Computed values

Sc2TaNbO8 (Cmmm), SL with (m, n) = (2, 2) by GGA-PBE → average electron effective mass 0.98 mₑ